DFT results

| formula | case | theory | remark | result |
|---|---|---|---|---|
| an O vacancy near the interface of SiO2 on GaN(1-100) | 2.2 Å into the amorphous SiO2 from interface 2, at a site bonded to 2 Si | hybrid DFT (HSE06) | one site in one model; a metastable level; this method missed its lab check | vertical level above valence band of GaN (charge +2 to +1) 3.14 eV; relaxation energy after the vertical transition (charge +2 to +1) 2.19 eV; mass-weighted displacement ΔQ between the charge states (+2/+1) 4.3 amu^½ Å |
| interstitial H near the Al$_2$O$_3$/GaN(0001) interface | a-Al$_2$O$_3$/GaN(000$\bar{1}$) (N face) interface 2, 2.0 Å into the a-Al$_2$O$_3$, 1 O bonded at q = +1, 2 Al bonded at q = -1 | hybrid DFT (HSE06) | one site in one model; a metastable level; its depth differs with its charge; this method missed its lab check; includes rebonding | vertical level above valence band of GaN (charge 0 to -1) 3.38 eV; relaxation energy after the vertical transition (charge 0 to -1) 2.35 eV; mass-weighted displacement ΔQ between the charge states (0/-1) 9.8 amu^½ Å |